Simulation summary

r2SCAN gives the 119Sn Mössbauer parameters of monoclinic SnRhSr4 in C2/c a Sn isomer shift relative to CaSnO3 or SnO2 of 1.96 mm/s, a ΔE_Q(Sn) of -1.20 mm/s, a principal component of the electric field gradient at the tin site of 14.4 ×10²¹ V/m² and an EFG asymmetry parameter η at the Sn site of 0.16.